Computed values

Crystal	Space group	Theory	Remark	Net moment [μB/atom]
ZnMnTe2	R3m	PBE	not the ground state; doubtful: the smearing may have much effect on the result	1.2